First-principles data

Calculations on an O atom (bonded to 1 In, 1 Ga and 2 Zn; 2.94 Å from the defect) at an O vacancy holding one H (charge +1; as H on metal; the missing O was bonded to 1 Ga and 2 Zn; nearest metals Zn at 1.8 Å, Zn at 2.6 Å, Ga at 3.5 Å, Zn at 3.6 Å and Zn at 3.6 Å) in InGaZnO4 with an amorphous structure with r²SCAN (remark: not checked against measurements; a learned potential made the glass; includes a lasting rearrangement of the glass; without the cell's charged background, about 0.2 eV higher per unit of positive charge; with the core hole its sign may differ) yield an initial-state O 1s binding-energy shift (relative to its element's mean in the defect-free film) of 0.66 eV and an initial-state O 1s binding-energy shift (relative to the same atom without the defect) of 0.12 eV.